First-principles data

When Cu2MgSnS4 (I-42m) is calculated with perturbation theory (r²SCAN), the high-frequency dielectric constant used as input to AMSET is 7.7.